| formula | symmetry | case | functional | remark | result |
|---|---|---|---|---|---|
| Se + Y system (two neutral atoms in free space) | - | lowest electronic state found, head-on collision, vs. center-of-mass energy | scalar-relativistic MP2 | not checked against measurements | distance of closest approach (at 1 eV) 1.842 Å; distance of closest approach (at 3 eV) 1.782 Å; distance of closest approach (at 10 eV) 1.640 Å; distance of closest approach (at 30 eV) 1.423 Å; distance of closest approach (at 100 eV) 1.129 Å; distance of closest approach (at 300 eV) 0.863 Å |
| electron-impact cracking of TeO₃ gas to TeO₂⁺ + O + 2e⁻ | - | - | CCSD(T)//ωB97X-D3(BJ) | not checked against measurements; spin-contaminated | thermochemical threshold energy at 0 K 12.82 eV |
| butanal adsorbed on bare Mo(110) | - | adsorbed without dissociation, 0.89/nm² | vdW-DF2 | - | shortest bond from adsorbate O to surface Mo 2.12 Å |
| Ru(0001) with a (2×2) overlayer of 0.25 ML O in hcp hollow sites | - | reaction aniline → NHPh* + H* (by N-H scission, with the H going to the surface's O), 1.01 nm² supercell, gas pressure 10 Pa | transition-state theory on r2SCAN+rVV10 | this method missed its lab check on sticking probabilities; the saddle may be that of another motion; with estimated vibrations | log10 of the prefactor of the reaction from the adsorbed state in s⁻¹ (250 °C) 12.6; log10 of the rate constant of the reaction from the adsorbed state in s⁻¹ (250 °C) 4.6 |
| one Ga atom on free-standing graphene with a six-atom hole (one ring) | - | - | RPBE on r2SCAN+rVV10 geometries | the same calculation in r2SCAN+rVV10 missed its lab check | binding energy (at its deepest site, against the free atom, positive if bound) 5.03 eV; energy relative to an adatom on the pristine sheet (at its deepest site) -4.55 eV |
| (Mg, Ti)-codoped w-GaN with Mg on 16.7% and Ti on 16.7% of cation sites | - | (0001)-oriented film at -2% biaxial strain, single Ga₃₂Mg₈Ti₈N₄₈ special quasirandom structure | r2SCAN+rVV10 | not checked against measurements | longitudinal sound speed along c at open circuit 8.05 km/s |
| TiO₂ in the rutile structure with Sr on 2 of the Ti sites and vacancies on 2 of the O sites in 8 formula units | - | stress-free P1 phase, most stable arrangement tested, ideal rutile frame with a ≤ b, single-domain state at fixed strain and 0 K | DFT (PBEsol) | the same calculation in r2SCAN+rVV10 missed its lab check; the rutile cell is probably only metastable; the rutile cell is partly reconstructed; functionals give different forms of the rutile cell; undoped rutile TiO2 comes out much too soft | mean static permittivity 20.3; static permittivity along a 18.4; static permittivity along b 18.7; static permittivity along c 23.7 |
| OH-terminated amorphous Al₂O₃ (7.2 OH nm⁻²) | - | MoO2Cl2 adsorbed on a full inhibitor layer of benzenethiol (bound by PhSH + OH* → C6H5S* + H2O; 2.7 per nm²), less one molecule per cell,, 1.11 nm² supercell, gas pressure 10 Pa | transition-state theory on r2SCAN+rVV10 | not checked against measurements; one patch of a glass that a learned potential made; the slab has a lower form; with estimated vibrations | log10 of the equilibrium fractional coverage by the intact molecule, ignoring reactions (400 °C) -4.2 |
| a-InGaZnO (In:Ga:Zn = 2:3:1) with one O atom replaced by N | - | O site originally coordinated by Ga (1.83 Å) and two In (2.01, 2.33 Å), EF at the CBM, referenced to ½N₂ and ½O₂ | HISS | a learned potential made the glass; not checked against measurements, and a related check on crystals missed; one site in one model | formation energy (charge +1) 6.48 eV; formation energy (charge -1) 3.41 eV |
| hydroxyl-terminated wurtzite ZnO(0001) with bridging OH at a surface density of 5.6 nm⁻² | - | surface Zn atom (bonded to 4 O, and to O of the adsorbate; 1.1 Å below the adsorbate-free surface's top heavy atom) beside reacted acetic acid (split into C2H3O2 (on Zn) and H (on O)), θ = 0.92 nm⁻² | r2SCAN ΔSCF on r2SCAN+rVV10 geometries | the slab has an unscreened polarization field; the slab's own field lowers the top's lines by roughly 0.2 eV against the substrate's; its calibration, in a metal, may not carry over; other products may be lower | core-level Zn 2p3/2 binding energy (from the vacuum level of the adsorbate-free surface, calibrated to one measured line) 1024.31 eV |
| Al | Fm3̄m | (111) cleavage through a layer of substitutional Se on Al sites, Se areal density 3.63 nm⁻², i.e. 1 per 4 in-plane primitive cells, uncharged cell, interlayer spacing 2.30 Å at the cut | RPBE on rescaled r2SCAN geometries | not checked against measurements | relaxed work of separation (both faces together) 0.563 J/m² |
| Zr + Nb system (two neutral atoms in free space) | - | unrestricted formalism, lowest electronic state obtained | scalar-relativistic CCSD(T) | unlike r2SCAN's | net number of unpaired spins (1.8 Å apart) 3 |
| AuCu3-type ScPd₃ | - | (111) surface orientation, [101̄] transport direction, no grain boundaries, purely diffuse surface scattering | r2SCAN + a Boltzmann size-effect model | not checked against measurements; its bulk resistivity comes from a calculation that missed its lab check | thin-film resistivity at 295 K (5 nm thick) 30.7 μΩ cm; thin-film resistivity at 295 K (10 nm thick) 21.7 μΩ cm; thin-film resistivity at 295 K (20 nm thick) 16.5 μΩ cm |
| near-interfacial H_i defect in an a-Al₂O₃/a-InGaZnO₄ stack | - | 2.1 Å from interface 1 in a-InGaZnO₄, bonded to 1 O for q = +1 and to 1 Zn for q = -1 | HISS | one site in one model; one charge is only metastable; the same calculation in HSE06 missed its lab check | transition level above valence band of amorphous InGaZnO4 (+1/0) 6.64 eV; transition level above valence band of amorphous InGaZnO4 (+1/-1) 4.46 eV |
| amorphous InGaZnO4 (cooled at 270 K/ps) | - | O atom (bonded to 2 In, 1 Ga and 1 Zn; 2.97 Å from the defect) at an O vacancy holding one H (charge +1; as H on metal; the missing O was bonded to 2 In and 2 Zn; nearest metals Zn at 2.0 Å, Zn at 2.0 Å, In at 2.1 Å, Zn at 3.2 Å and Ga at 3.3 Å) | LAK on r2SCAN geometries | such values missed their lab check; a learned potential made the glass; includes a lasting rearrangement of the glass | quadrupole coupling C_Q of ¹⁷O 2.93 MHz |
| clean amorphous HfO₂ | - | inhibitor layer of aniline (bound by aniline → C6H6N* + H*), 1.19 nm² supercell, coverage of 0.8 molecules/nm² | r2SCAN+rVV10 | one patch of a glass that a learned potential made | mean length of the N-Hf bonds to the surface 2.07 Å; mean Bader charge of a molecule's largest adsorbed fragment -0.60 e; change in the cell's dipole moment from the uninhibited surface (positive if its positive end points outward) 0.11 e Å |
| C + Cr system (two neutral atoms in free space) | - | lowest electronic state found, head-on collision, vs. center-of-mass energy | scalar-relativistic CCSD(T) | not checked against measurements | distance of closest approach (at 1000 eV) 0.3306 Å; distance of closest approach (at 3000 eV) 0.2033 Å |
| Ir | Fm3̄m | isotropic in-plane tensile strain, (100) orientation, out-of-plane lattice spacing optimized | r2SCAN meta-GGA | - | distance between the Ir-Ir neighbours that the load stretches most (at 0% biaxial strain) 2.718 Å; distance between the Ir-Ir neighbours that the load stretches most (at 0.8% biaxial strain) 2.739 Å; distance between the Ir-Ir neighbours that the load stretches most (at 2% biaxial strain) 2.772 Å; distance between the Ir-Ir neighbours that the load stretches most (at 4% biaxial strain) 2.826 Å; distance between the Ir-Ir neighbours that the load stretches most (at 6% biaxial strain) 2.881 Å |
| 180° polarization domain wall with (100) as its wall plane in ferroelectric tetragonal PbTiO₃ | - | ε11 = ε22 = +1%, P ∥ x3 | DFT (PBEsol) | the same calculation in r2SCAN+rVV10 missed its lab check | wall width 2ξ of a tanh profile 3.5 Å |
| amorphous In-Ga-O with In:Ga = 2:1 | - | O atom (bonded to 4 In at 2.12 to 2.45 Å), undefected host, quenched structure no. 1 | r2SCAN meta-GGA | such values missed their lab check; a learned potential made the glass | quadrupole coupling C_Q of ¹⁷O 3.19 MHz; field-gradient asymmetry η 0.30 |
| SiO₂(101) (α-cristobalite, single SiOH: 4.9 nm⁻²) | - | surface O atom (bonded to Si, and to Hf of the adsorbate; 0.3 Å below the adsorbate-free surface's top heavy atom) beside the adsorbed product of the step O-Hf(C5H5)(NMe2)2* + H2S → O-Hf(C5H5)(NMe2)(SH)* + HNMe2 (earlier: HfCp(NMe2)3 binds at O-H and loses NMe2 as HNMe2), θ = 0.61 nm⁻² | r2SCAN+rVV10 | the product may have lower forms | bond length O-Si 1.60 Å; bond length O-Hf (to the adsorbate) 1.95 Å |
| CaPd₃O₄ | Pm3̄n | geometry optimized at the r²SCAN level | r2SCAN + spin-orbit coupling + Boltzmann transport with a constant relaxation time | the same calculation in r2SCAN missed its lab check on Hall coefficients for a constant mean free path; it has a gap, or nearly one, in some functional, so may be no metal | ordinary weak-field Hall coefficient at 295 K (negative if electron-like) -5.34 ×10⁻¹⁰ m³/C |
| the gas-phase dissociation WHCl4⁺ → WCl4⁺ + H | - | - | ωB97M-V//ωB97X-D3(BJ) | not checked against measurements | dissociation energy at 0 K 1.76 eV |
| rearranged form of bare C54-TiSi2(001), after adsorbing 7.7 Cl per nm² | - | removal of one surface atom as TiCl(g), 1.57 nm² surface cell | r2SCAN+rVV10 | not checked against measurements; a rebuilt layer, which a real surface needn't reach; an upper bound | removal energy (at the easiest site found, with any ligands taken from the surface) 6.07 eV |
| the aqueous cleavage of the Si-N bond of Si(NHSiH3)(NH2)2-NHSiH3 (a cluster model of silicon nitride) by F⁻ | - | 3 further explicit waters, etchant at 1 mol/L, associative path | r2SCAN-D4/SMD//B3LYP-D4 | this method missed its lab check; ωB97M-V's Si-N barriers are far below those from measured etch rates | Gibbs energy barrier at 25 °C (largest rise from the reactants or any minimum reached first) 73.1 kJ/mol; log10 of the Eyring rate per bond in s⁻¹ (25 °C, 1 mol/L of etchant) 0.0 |
| N(CH₃)₄⁺-assisted Si–Ge cleavage by aqueous OH⁻ in the SiH₂(GeH₃)-GeH₃ model of SiGe | - | associative route in 1 M pre-associated etchant with 3 extra explicit solvent waters | PBE0-D3(BJ)/SMD//B3LYP-D4 | this method missed its lab check; a structure keeps a stray imaginary mode; the vibrations don't confirm a saddle; ωB97M-V's barriers for Ge and SiGe are far above those from measured etch rates | Gibbs energy barrier at 25 °C (largest rise from the reactants or any minimum reached first) 50.7 kJ/mol; log10 of the Eyring rate per bond in s⁻¹ (25 °C, 1 mol/L of preassociated etchant) 3.9 |
| the gas-phase dissociative electron attachment e⁻ + Mo(CO)5(PH3) → Mo(CO)4(PH3)⁻ + CO | - | - | r2SCAN-D4//ωB97X-D3(BJ) | not checked against measurements | thermochemical threshold energy at 0 K 0.05 eV |
| aqueous cleavage of the Si-O bond of Si(CH3)3-OSi(OH)3 (a cluster model of a silylated oxide or low-k film) by HF with acetic acid | - | associative route in 1 M pre-associated etchant with 3 extra explicit solvent waters | ωB97M-V/C-PCM//B3LYP-D4 | this method missed its lab check | Gibbs energy of the reactant complex relative to the separated reactants (25 °C) 14.3 kJ/mol; Gibbs energy of the first transition state relative to the separated reactants (Si-F forms and 2 H transfers, 25 °C) 106.7 kJ/mol; Gibbs energy of the intermediate relative to the separated reactants (adduct, 25 °C) 104.7 kJ/mol; Gibbs energy of the second transition state relative to the separated reactants (Si-O breaks and 3 H transfers, 25 °C) 112.1 kJ/mol; Gibbs energy of the product complex relative to the separated reactants (25 °C) 21.0 kJ/mol |
| reaction in which H₂O₂ oxidizes the Si-Si bond of the silicon model cluster SiH(OH)₂-SiH₃ in water | - | 3 additional explicit water molecules, 1 M etchant, stepwise oxidation | LC-ωPBE-D3(BJ)/SMD//B3LYP-D4 | this method missed its lab check; the change with temperature is unreliable | log10 of the Eyring rate per bond in s⁻¹ (80 °C, 1 mol/L of etchant) -6.6 |
| rhombohedral LaAlO3 | R-3c | vacancy of O next to interstitial H, charge +1, C2 symmetry, local vibrational mode: the 3rd highest of 3 | r2SCAN meta-GGA | the H fills the vacancy | share of the mode's kinetic energy (on the defect's H) 0.94; angle of the motion from the c axis (for the defect's H) 38 degrees |
| gaseous InH2(AsH3) | - | name: (arsine)dihydridoindium | CCSD(T)//ωB97X-D3(BJ) | not checked against measurements | vertical ionization energy 6.70 eV; adiabatic ionization energy 5.89 eV; vertical electron affinity 0.78 eV; adiabatic electron affinity 1.36 eV; anion vertical detachment energy 1.84 eV |
| gas-phase dissociative ionization e⁻ + SeCl(SMe) → Se(SMe)⁺ + Cl + 2 e⁻ | - | - | ωB97M-V//ωB97X-D3(BJ) | not checked against measurements | thermochemical threshold energy at 0 K 10.88 eV |